According to r2SCAN meta-GGA, CaCdH [P4/nmm] has a density of 4.37 g/cm³, an energy above competing phases of 54 meV/atom, a cohesive energy of 2.30 eV/atom and a states at Fermi level of 0.31 per eV per atom.
According to DFT (PBEsol), rhombohedral AuKZn2 [R-3m] has a phonon-limited resistivity at 300 K of 15.4 μΩ cm.